[r²SCAN+SOC] Cu2MoTe4 (I-42m): valence spin splitting = 22 meV, valence spin splitting coefficient α = 0.46 eV Å, conduction spin splitting = 0.00 meV
[r2SCAN meta-GGA] Y2NiAuGa4 (Amm2): mean Bader charge (Y) = 1.65 e, mean Bader charge (Ni) = -0.77 e, mean Bader charge (Au) = -1.48 e, mean Bader charge (Ga) = -0.26 e
[r2SCAN meta-GGA] ZrTaAg (P4/nmm): quadrupole coupling size (Ta) = 1174 MHz, highest NQR line (Ta) = 251 MHz, field gradient Vzz (Ag) = -3.96 ×10²¹ V/m², field gradient's asymmetry (Ag) = 0.00
[r2SCAN meta-GGA] Hf3MnFe2 (P4/mmm): formation energy = -0.09 eV/atom
[r2SCAN meta-GGA] Ti2CoIr2AgAl2 (P-4m2): bulk modulus = 195 GPa
[r2SCAN meta-GGA] Sc2CuAuSn2 (Pm): states at the Fermi level per eV per atom of its element (Sc 3d) = 0.21, states at the Fermi level per eV per atom of its element (Cu 3d) = 0.013, states at the Fermi level per eV per atom of its element (Au 5d) = 0.010, states at the Fermi level per eV per atom of its element (Sn 5s) = 0.001, states at the Fermi level per eV per atom of its element (Sn 5p) = 0.049
[r2SCAN meta-GGA] Ta6MoPt (I4/mmm): reflectance (450 nm) = 55 %, reflectance (550 nm) = 58 %, reflectance (633 nm) = 60 %, reflectance (650 nm) = 60 %
[r2SCAN meta-GGA] Ca2MgIn2 (P4/mbm): mean Bader charge (Ca) = 1.34 e, mean Bader charge (Mg) = 1.05 e, mean Bader charge (In) = -1.86 e
[r²SCAN+rVV10] Ag2TeSeS2 (Cc): field gradient Vzz (Te) = -28.7 ×10²¹ V/m², field gradient's asymmetry (Te) = 0.35, field gradient Vzz (Se) = 43.2 ×10²¹ V/m², field gradient's asymmetry (Se) = 0.14
[HSE06 hybrid DFT] LiSr2CeSe4 (P2/m): calculated band gap = 2.24 eV
[r2SCAN meta-GGA] Sr2NiGe3 (Fmmm): nearest neighbours (Ni–Ge) = 2.30 Å, nearest neighbours (Sr–Ge) = 3.32 Å
[r²SCAN+rVV10] La6SiSe2S3 (C2/m): resistivity times mean free path along worst axis = 34.8 ×10⁻¹⁶ Ω m²
[r2SCAN meta-GGA] Ti3Nb2Rh2 (I4/mmm): colour CIELAB (L*) = 80, colour CIELAB (a*) = 6, colour CIELAB (b*) = 6, colour CIELAB (C*) = 9
[r²SCAN+rVV10 shifted to the HSE06 gap] (NO)(IF5)(NO3) (P-1): onset of direct absorption at 1 per μm = 3.29 eV, calculated onset above band gap = 0.03 eV, onset of direct absorption at 10 per μm = 3.32 eV, direct absorption at 589 nm = 0.00 per μm, efficiency of an ideal solar cell 0.5 μm thick by direct absorption = 2.3 %
[r2SCAN meta-GGA] Ba2Zn5Ga3 (P-4m2): mean Bader basin volume (Ba) = 26.3 Å³, mean Bader basin volume (Zn) = 19.9 Å³, mean Bader basin volume (Ga) = 22.3 Å³
[r2SCAN meta-GGA] Y2ScS3 (P-3m1): colour CIELAB (L*) = 89, colour CIELAB (a*) = -4, colour CIELAB (b*) = 36, colour CIELAB (C*) = 36